Rb2KAu3Bi2 (space group #166), neutral gold vacancy defect, 32-atom cell, from the pure elements
functional: r²SCAN+D4+SOC
remark: doubtful: it includes the strain energy of another functional's geometry
formation energy: 0.45 eV

Y4AsP2 (space group #11), neutral arsenic on the phosphorus site, 28-atom cell, from the pure elements
functional: r2SCAN
formation energy: 0.24 eV

CrPd6Sn (space group #123), neutral tin vacancy defect, 32-atom cell, from the pure elements
functional: BLYP
remark: doubtful: it includes the strain energy of another functional's geometry
formation energy: 1.18 eV

AuSnAs (space group #1), neutral arsenic on the gold site, 36-atom cell, from the pure elements
functional: PBEsol
formation energy: 0.97 eV

Ti4AlC2S (space group #187), neutral titanium vacancy defect (site 1 of 2), 32-atom cell, from the pure elements
functional: OFR2
remark: doubtful: it includes the strain energy of another functional's geometry
formation energy: 4.68 eV

Cs3RbBr4 (space group I4/mmm), neutral O interstitial, 32-atom cell, from the pure elements
functional: LDA
remark: doubtful: it includes the strain energy of another functional's geometry
formation energy: 0.56 eV

TaSnSe2 (space group #194), neutral boron at an interstitial site, 32-atom cell, from the pure elements
functional: HSE06
remark: doubtful: it includes the strain energy of another functional's geometry
formation energy: 2.16 eV

Cu5SnAs (space group P4/mmm), neutral Cu vacancy (11-fold site), 28-atom cell, from the pure elements
functional: TM
remark: doubtful: it includes the strain energy of another functional's geometry
formation energy: 0.33 eV

InGa3P3As (space group R3m), neutral Ga vacancy (site 1 of 3), 32-atom cell, from the pure elements
functional: r²SCAN+rVV10
remark: doubtful
formation energy: 2.52 eV

Co2Al2Ge (space group P-3m1), neutral Co interstitial, 30-atom cell, from the pure elements
functional: r²SCAN+rVV10
formation energy: -0.88 eV

Cd7ZnS8 (space group #44), neutral sulfur vacancy defect (next to 5 Cd and 1 Zn), 32-atom cell, from the pure elements
functional: WC
remark: doubtful: it includes the strain energy of another functional's geometry
formation energy: 2.40 eV

ScCo2NiC (space group #123), neutral nickel vacancy defect, 30-atom cell, from the pure elements
functional: HSE06
remark: doubtful: it includes the strain energy of another functional's geometry
formation energy: 1.23 eV

TeP2O6F2 (space group #147), neutral fluorine vacancy defect, 33-atom cell, from the pure elements
functional: r²SCAN+D3(BJ)
formation energy: 5.13 eV

Ca2IrCuN (space group #123), neutral calcium vacancy defect, 30-atom cell, from the pure elements
functional: PBEsol
formation energy: 2.56 eV

Ca6Ag16N (space group Im-3m), neutral Ca interstitial, 46-atom cell, from the pure elements
functional: HSE06
remark: doubtful: it includes the strain energy of another functional's geometry
formation energy: 2.90 eV

cotunnite-type MnF2 (space group Pnma), neutral F vacancy (3-fold site), 24-atom cell, Mn-rich
functional: r2SCAN
remark: not the ground state
formation energy: 1.38 eV

Sc2CrSbO8 (space group Cmmm), neutral Sb-on-Sc antisite, 24-atom cell, from the pure elements
functional: PBEsol
formation energy: 4.29 eV

Pb7S2Se5 (space group #12), neutral selenium vacancy defect (site 1 of 3), 42-atom cell, from the pure elements
functional: vdW-DF3-opt1
remark: doubtful: it includes the strain energy of another functional's geometry
formation energy: 2.35 eV

Cs2PdCuCl6 (space group #139), neutral chlorine vacancy defect (next to 1 Cu and 1 Pd), 30-atom cell, from the pure elements
functional: LDA
remark: doubtful: it includes the strain energy of another functional's geometry
formation energy: 1.83 eV

CaNi2Ga2 (space group #139), neutral nickel vacancy defect, 25-atom cell, from the pure elements
functional: PET-OMat-S (machine-learned potential)
formation energy: 0.89 eV

Hf3NbAl8 (space group R3m), neutral Al vacancy (site 2 of 4), 48-atom cell, from the pure elements
functional: PBEsol
formation energy: 1.06 eV

Mg3Y3AuAgCu (space group #143), neutral silver self-interstitial, 27-atom cell, from the pure elements
functional: BEEF-vdW
remark: doubtful: it includes the strain energy of another functional's geometry
formation energy: 1.52 eV

AgCu2Al (space group #99), neutral silver on the copper site (8-fold site), 32-atom cell, from the pure elements
functional: r2SCAN
formation energy: 0.56 eV

SrNi2Al9 (space group #191), neutral aluminum vacancy defect (10-fold site), 24-atom cell, from the pure elements
functional: r2SCAN
formation energy: 1.02 eV

Hf3ZrNb2N6 (space group #187), neutral hafnium vacancy defect (site 1 of 2), 48-atom cell, from the pure elements
functional: SevenNet-l3i5 (machine-learned potential)
formation energy: 3.29 eV

Cd4Zn2S3Te3 (space group #156), neutral cadmium self-interstitial, 36-atom cell, from the pure elements
functional: r2SCAN
formation energy: 2.01 eV

Sr4Zn3Si (space group #25), neutral hydrogen at an interstitial site, 32-atom cell, from the pure elements
functional: PET-OMat-S (machine-learned potential)
formation energy: -0.52 eV

HgZn5S4Se2 (space group #1), neutral sulfur vacancy defect (site 4 of 4), 24-atom cell, from the pure elements
functional: LAK
remark: doubtful: it includes the strain energy of another functional's geometry
formation energy: 1.61 eV

Ca4PdAg (space group #123), neutral silver on the palladium site, 24-atom cell, from the pure elements
functional: revTPSS
remark: doubtful: it includes the strain energy of another functional's geometry
formation energy: 0.97 eV

Y2ScInN4 (space group #12), neutral scandium vacancy defect (site 1 of 2), 32-atom cell, from the pure elements
functional: PBEsol
formation energy: 9.12 eV

In6N5As (space group #8), neutral nitrogen vacancy defect (site 3 of 3), 36-atom cell, from the pure elements
functional: PBEsol
formation energy: 0.78 eV

TaMo4CN4 (space group P3m1), neutral Ta-on-Mo antisite (site 1 of 4), 40-atom cell, from the pure elements
functional: HSE06
remark: doubtful: it includes the strain energy of another functional's geometry
formation energy: -2.45 eV